Calculated properties

We ran PBEsol on HSE06 geometries on a Ga vacancy next to N at the O position in β-gallium sesquioxide [#12] (charge +3, spin 1/2, on the Ga site with 4 O at a mean 1.84 Å and the O site with 3 Ga at a mean 1.91 Å, about Cs symmetry, nucleus: Ga with 5 O at 1.89 to 2.03 Å, 3.27 Å from the atom with the most spin, mean of 2 alike) and found that its e²qQ/h for ⁶⁹Ga is 18.2 MHz and its integrated spin magnetization in the atom's Voronoi volume is 0.004 electrons.
When H at an interstitial site next to P at the N position in gallium mononitride (charge 0, spin 1/2, about Cs symmetry, nucleus: Ga with 3 N at 1.93 to 1.94 Å and 1 P at 2.27 Å, 3.95 Å from the atom with the most spin) is calculated with HSE (remark: this charge is never the stable one), the e²qQ/h for ⁶⁹Ga is 12.4 MHz, the asymmetry parameter η is 0.11, the integrated spin magnetization in the atom's Voronoi volume is 0.131 electrons, the s-orbital spin population in the atom's PAW sphere is 0.036 electrons, the spin-up minus spin-down p occupation in the atom's PAW sphere is 0.073 electrons and the atomic d spin population ρd (PAW sphere) is 0.008 electrons.
When the O self-interstitial next to Si at the Ga position in indium gallium zinc oxide [#10] (Ga and Zn ordered in rows, charge 0, spin 1/2, about C1 symmetry, nucleus: Ga with 5 O at 1.83 to 2.16 Å, 3.46 Å from the atom with the most spin) is calculated with r2SCAN on HSE06 geometries (remark: this charge is never the stable one), the e²qQ/h for ⁶⁹Ga is -27.2 MHz and the integrated spin magnetization in the atom's Voronoi volume is -0.001 electrons.